compound, symmetry, system, method, surface formation energy [J/m^2]
GeSiO4, P-421m, "(001) surface, 11.2 Å film", r2SCAN meta-GGA, 2.76